First-principles data

We ran r2SCAN+rVV10 on a gain peak (mostly the Si-O stretch of O bonded to Ge and Si) in the infrared difference spectrum (after less before, reacting groups only, field normal to the surface, 20 cm-1 line width) of the step Ge-O-H* + Hf(NMe2)4 → Ge-O-Hf(NMe2)3* + HNMe2 (earlier: GeCl4 binds at O-H and loses Cl as HCl, then H2O replaces the grafted group's Cl with OH, releasing HCl (three times)) on OH-terminated α-cristobalite SiO2(101) with 4.9 single Si-OH groups per nm² (1.6 nm² cell) (remark: not checked against measurements; the product may have lower forms) and found that its infrared intensity gained (per cell, as that of one line of the same height) is 170 km/mol.
We ran DD-RSH-CAM on a bismuth atom occupying a sulfur lattice site in 1T-HfS2 (P-3m1, No. 164) (remark: a further charge may be stable; this method missed its lab check) and found that its highest stable charge is 5 e and its lowest stable charge is -1 e.
We ran r2SCAN ΔSCF on a gallium-on-arsenic antisite defect adjacent to an arsenic vacancy in ZB GaAs (charge +1, atom: As with 4 Ga at 2.41 to 2.50 Å, 4.6 Å from the defect) (remark: such values missed their lab check; one k-point can split like atoms by about 0.3 eV) and found that its core-level As 3d binding-energy shift (relative to the perfect crystal) is 0.32 eV, its initial-state part of the As 3d shift (relative to the perfect crystal) is 0.37 eV and its final-state (screening) part of the As 3d shift (relative to the perfect crystal) is -0.05 eV.
We ran PBEsol ΔSCF on r2SCAN+rVV10 geometries on a Cl atom (bonded to 2 Hf of the surface) of reacted SOCl2 (split into ClOS (on Hf and O) and Cl (on Hf)) on bare monoclinic HfO2(-111) (coverage 0.76 per nm²) (remark: not checked against measurements; other products may be lower) and found that its core-level Cl 2p3/2 binding-energy shift (relative to Cl bonded to S in gaseous SOCl2) is -2.77 eV.